First-principles data

CuBe (Pm-3m, no. 221) | DFT-r2SCAN | density 6.32 g/cm³ | energy above competing phases -4 meV/atom | cohesive energy 3.96 eV/atom | states at Fermi level 0.23 per eV per atom
Rb5Gd2Sc3O10 (Cmcm, no. 63) | DFT-HSE06 | calculated least direct gap 5.11 eV | calculated band gap with spin-orbit coupling 5.05 eV
KSr2(CN2)2 (P3m1) | r2SCAN+rVV10 | energy of formation -0.76 eV/atom
Li2MgGeSe4 (I-4, no. 82) | DFT-r2SCAN | net moment 0.00 μB/atom
CuInUS3 (Cmcm, no. 63) | DFT-r2SCAN (remark: the magnetic order is undecided) | largest atomic moment 1.94 μB | magnetisation 0.00 T | lead of parallel spins over the best other order -4 meV per magnetic atom
L21 Pd2HfAl | DFT-r2SCAN | shear modulus 22 GPa | Young's modulus 62 GPa
(CO2)(SO2F2) (P42cm, no. 101), (101) slab | r2SCAN+rVV10 | surface energy 0.11 J/m2
wolframite-type ScTaO4 (P2/c, no. 13) | DFT-r2SCAN | bulk modulus 190 GPa